Computed values

crystal & symmetry & system & functional & calculated smallest valence-to-conduction band gap at the same k-point [eV] & experiment \\
\hline
wurtzite aluminum arsenide & - & - & DFT-PBEsol & 1.712 & AlAs (cubic, F-43m): smallest direct gap = 2.95 eV \\
LaLuF6 & No. 10 & +0.8% [010] uniaxial strain & DFT-PBE & 6.487 & - \\
KLaSiS4 & No. 11 & - & HSE06@PBE & 3.845 & - \\
Ga4Al2P3As3 & No. 8 & +2% [010] uniaxial strain & HSE06@PBE & 1.527 & - \\
HfGeSi2O8 & I-4m2 & +2% biaxial strain in the (110) plane & HSE06@PBE & 2.973 & - \\
ordered Al0.4Ga0.6P & No. 160 & - & DFT-PBEsol & 1.787 & - \\
ordered Si0.5Ge0.5 & No. 156 & ε_biax = +1.5% in the (0001) plane, all other strains zero & r2SCAN0 & 2.220 & - \\
BiScAl2O6 & No. 14 & at the lattice parameters of LuScAl2O6 & PBE0+D3(BJ) & 3.830 & - \\
Mg3Zn2Cd3Se8 & Pm & - & rSCAN & 1.749 & - \\
Ba3B2As4 & No. 19 & - & DFT-PBE & 1.406 & - \\
potassium monofluorophosphate & No. 62 & +1.2% [100] uniaxial strain & HSE06@PBE & 6.431 & - \\
MgZrO3 & C2/m & - & B3LYP & 6.066 & - \\